Computed values

r²SCAN gives substitutional silver on the hafnium site in monoclinic hafnium(IV) oxide (net spin moment: 0 μB for charge +1, 1 μB for charge 0) (remark: one charge is never the lowest (negative U); such energies were too low in their lab check) a vertical photoluminescence energy for electron capture at charge +1 of 2.25 eV.